{"formula": "tetragonal Al8Ga intermetallic", "sg": "I4/mmm", "xc": "PBEsol", "remark": "without LO-TO splitting", "top zone-centre optical mode [cm^-1]": 280}
{"formula": "rhombohedral Sr2AgO2Br", "sg": "R-3m", "xc": "PBEsol", "lowest optical phonon frequency at Γ (imaginary shown as negative) [cm^-1]": 53.43, "average κ_L at 300 K [W/m-K]": 3.838, "κ_ph(300 K) perpendicular to the c axis [W/m-K]": 4.009, "lattice thermal conductivity in the c direction at 300 K [W/m-K]": 3.494, "direction-averaged lattice contribution to the thermal conductivity at 300 K with every element isotopically pure [W/m-K]": 3.870}
{"formula": "rhombohedral SrCaPt3Zn intermetallic", "sg": "R3m", "xc": "MACE-MPA-0 (machine-learned potential)", "atomic volume [Å³ per atom]": 19.7}
{"formula": "8H-carborundum", "case": "-1.5% [0001] uniaxial strain", "xc": "GFN1-xTB (tight binding)", "E_strained − E_unstrained [meV atom⁻¹]": 3.390, "σ (uniaxial, tension positive) [GPa]": -6.445}
{"formula": "cubic V (vanadium metal)", "sg": "Im-3m", "case": "b.c.c. input cell", "xc": "LDA", "mean density of states in a window of roughly ±0.2 eV centred on E_F [states/eV per atom]": 1.697, "mean Fermi velocity ⟨v_F⟩ [10⁵ m/s]": 4.207}
{"formula": "CsZn2BO3Cl2", "sg": "R32", "case": "-1% biaxial strain in the (0001) plane", "xc": "RS-DDH", "calculated direct band gap [eV]": 8.082}
{"formula": "rhombohedral ordered ZnZr0.5Ti0.5O3", "sg": "R3", "xc": "PBEsol", "ε(0)": 37.9}
{"formula": "rhombohedral Ti2GaN (titanium gallium nitride)", "sg": "R-3m", "case": "+1.5% shear deformation between [1-100] and [0001]", "xc": "HSE06", "remark": "without LO-TO splitting", "top zone-centre optical mode [cm^-1]": 619}
{"formula": "rhombohedral MgSbO3", "sg": "R-3", "xc": "PBEsol", "atomic volume [Å³ per atom]": 12.4}
{"formula": "monoclinic Ga4NPAs2", "sg": "Pm", "xc": "r2SCAN", "remark": "doubtful", "lowest optical phonon frequency at Γ (imaginary shown as negative) [cm^-1]": 70.79}
{"formula": "KVBr6", "sg": "C2/m", "xc": "vdW-DF-cx", "calculated direct band gap [eV]": 0.364}
{"formula": "orthorhombic Ti2Pb intermetallic", "sg": "Cmcm", "xc": "r2SCAN", "atomic volume [Å³ per atom]": 19.1}
{"formula": "kesterite-type Li2CuPS4", "xc": "r2SCAN", "hole effective mass (harmonic mean over directions) [mₑ]": 1.382}
{"formula": "rhombohedral MgHfN2 (magnesium hafnium nitride)", "sg": "R-3m", "case": "-1.5% axial strain along [0001] at fixed cross-section", "xc": "OFR2", "E_strained − E_unstrained [meV atom⁻¹]": 3.128, "σ (uniaxial, tension positive) [GPa]": -5.849}
{"formula": "rhombohedral ordered Ge0.5Si0.5C", "sg": "R3m", "case": "+1% [0001] uniaxial strain", "xc": "r2SCAN", "calculated direct band gap [eV]": 2.335}
{"formula": "orthorhombic In2S (diindium sulfide)", "sg": "Cmcm", "case": "-4.5% equibiaxial strain in (001)", "xc": "PBEsol", "atomic volume [Å³ per atom]": 22.0}